Calculated properties

hybrid DFT (HSE06) predicts that layered LiVO2 (space group R-3m) has a unit cell dimension a of 2.915 Å and a c of 14.520 Å. Measurements on it find a = 2.83, c = 14.87 Å (298 K).